| compound | system | theory | remark | log10 of the rate constant of the forward reaction in s⁻¹ at 200 °C | log10 of the rate constant of the forward reaction in s⁻¹ at 300 °C | log10 of the rate constant of the forward reaction in s⁻¹ at 400 °C |
|---|---|---|---|---|---|---|
| reaction Ru(cod)(CO)3* → Ru(CO)3* + cod* on Ru(0001) precovered with 7.5 O per nm² | 1.59 nm² cell, cod: 1,5-cyclooctadiene | harmonic transition-state theory on optB88-vdW//rev-vdW-DF2 | the same calculation in rev-vdW-DF2 missed its lab check on clean surfaces' barriers; a ligand is bound by another atom than usual; the barrier may be far too high, as the path may not begin at the reactant's lowest pose; only an estimate, as no saddle converged; may be too fast, as any rise to the separated fragments isn't counted | -1.3 | 2.0 | 4.4 |